With harmonic transition-state theory on r²SCAN+rVV10//rev-vdW-DF2, we obtain for Mo(NH)Cl₃_ads → MoCl₃_ads + NH_ads on Mo₂N(001) (β phase, Mo/N surface termination) (remark: the same calculation in rev-vdW-DF2 missed its lab check on barriers; the program warned about an electronic state; a much lower path may exist) a lg(k_fwd/s⁻¹) at 200 °C of -1.6, a lg(k_fwd/s⁻¹) at 300 °C of 0.9 and a lg(k_fwd/s⁻¹) at 400 °C of 2.7. Calculations on wurtzite GaN with Sc on 33.3% of the cation sites, with the dopants filling whole columns along c (stress-free, Ga32Sc16N48 cell, uniform polarization reversal through the layered hexagonal structure) with LDA yield a spontaneous polarisation along c, taken as half the switched charge of 118.5 μC/cm2. With transition-state theory on r²SCAN+rVV10, we obtain for the reaction MoO2(acac)2 → C10H13MoO6* + H* (by C-H scission; MoO2(acac)2 = bis(acetylacetonato)dioxomolybdenum) at a full inhibitor layer of acetic acid (bound by AcOH → C2H3O* + O* + ½ H2; 3.9 per nm²) on bare (110) face of molybdenum (1.54 nm² cell, gas at 10 Pa) (remark: not checked against measurements; assumes that the H is carried off; with estimated vibrations) a log10(r_net / s⁻¹) per site at 150 °C, competing reactions neglected of -29.7, a log10(r_net / s⁻¹) per site at 250 °C, competing reactions neglected of -21.5 and a log10(r_net / s⁻¹) per site at 350 °C, competing reactions neglected of -16.0. Calculations on an O atom (neighbours Ga at 1.97 Å (which has 4 O), Zn at 2.04 Å (4 O), Zn at 2.09 Å (4 O), In at 2.17 Å (4 O); 3.3 Å from the defect) at an O vacancy holding one H (charge 0; as H on metal; the missing O was bonded to 2 In, 1 Ga and 1 Zn; nearest metals Ga at 2.1 Å, In at 2.2 Å, Zn at 2.3 Å, In at 2.3 Å and Zn at 3.3 Å) in amorphous InGaZnO₄ (a-InGaZnO₄) with LAK on r²SCAN geometries (remark: not checked against measurements; a learned potential made the glass; the structure isn't a minimum in HSE06; it may ionize in a larger cell; this form is never the stable one in HSE06) yield a ¹⁷O a_iso of -52.3 MHz, a ¹⁷O hyperfine tensor eigenvalue closest to zero of -43.4 MHz, an intermediate-magnitude principal value of the ¹⁷O hyperfine tensor of -43.7 MHz and a largest-magnitude principal component of the oxygen-17 hyperfine interaction of -69.8 MHz. With HSE06 on r²SCAN geometries, we obtain for an In atom (neighbours O at 2.08, 2.12, 2.23 and 2.41 Å; nearest metal Zn at 2.94 Å; 1.69 Å from the defect) with the most spin in its sphere at an O vacancy (charge +1; the missing O was bonded to 1 In and 3 Zn; nearest metals In at 1.7 Å, Zn at 2.2 Å, Zn at 2.4 Å, Zn at 2.9 Å and Zn at 3.3 Å) in amorphous In-Zn oxide (In:Zn = 1:1) (remark: not checked against measurements; a learned potential made the glass; it may ionize in a larger cell; this method's Ga and In couplings were 30 to 70% too small in two measured radicals; the isotropic part lacks core polarization; this form is never the stable one in HSE06) an isotropic ¹¹⁵In HFCC of 3902 MHz, a smallest-magnitude principal value of the ¹¹⁵In hyperfine tensor of 3818 MHz, a principal hyperfine parameter Aii of ¹¹⁵In (second largest in magnitude) of 3823 MHz and a strongest principal hyperfine coupling to the indium-115 nucleus of 4064 MHz. With transition-state theory with Eckart tunneling on ωB97M-V//ωB97X-D3(BJ), we obtain for the gas-phase protolysis WH2Cp2 + HI → WH2CpI + CpH (remark: this method missed its lab check on rates) a log10 of the fraction of collisions leading to reaction at 100 °C (high-pressure limit) of -16.7, a log10 of the fraction of collisions leading to reaction at 200 °C (high-pressure limit) of -14.0, a log10 of the fraction of collisions leading to reaction at 300 °C (high-pressure limit) of -12.2 and a log10 of the fraction of collisions leading to reaction at 400 °C (high-pressure limit) of -11.0. Calculations on the reaction O(surface) + F2(g) → 2 F(surface) + 1/2 O2(g) on initially bare amorphous HfO2, after replacing 0.8 O per nm² by 2 F each (1.20 nm² cell) with rev-vdW-DF2//r²SCAN+rVV10 (remark: not checked against measurements; one patch of a glass that a learned potential made) yield an average reaction energy from zero to this coverage of -5.77 eV. With rev-vdW-DF2//r²SCAN+rVV10, we obtain for the reaction Ge2H6(g) → GeH3* + GeH3* (dissociative adsorption) at two neighbouring rebonded atoms at a step's foot (bare Ge and bare Ge) on otherwise H-terminated Si(001)-(2×1) with rebonded SB steps (4.73 nm² cell) (remark: not checked against measurements) a binding energy before reaction (negative if bound) of -0.67 eV and a ΔE_rxn from the separated reactants to the product of -2.24 eV.